First-principles data

With HSE06 hybrid DFT, we obtain for ScSbO4 (Pbcn, No. 60) a calculated band gap Eg of 5.01 eV.